Calculated properties

When Ba3P [No. 12] is calculated with LDA, the shear modulus is 5 GPa and the Young's modulus is 14 GPa.
When BiTaS2 [P63/mmc] is calculated with r2SCAN+rVV10, the shear modulus is 27 GPa and the Young's modulus is 75 GPa.